Computed values

| Crystal | System | Method | Remark | Length of the H-O bond anchoring it to the surface prior to recoil [Å] | pre-kick Bader charge of the kicked H [e] | Mean Bader charge on the bonded O neighbors before the kick [e] |
|---|---|---|---|---|---|---|
| rearranged form of amorphous HfO2 with F, then modified (added HF: 0.8 per nm²) | recoil ejection of H from the surface, H coordinated to 1 O of the surface, topmost atom 2.64 Å higher, H kicked straight out along the normal, lateral cell area 1.19 nm², 0 K | r2SCAN | a learned potential made the glass | 0.97 | 0.66 | -1.31 |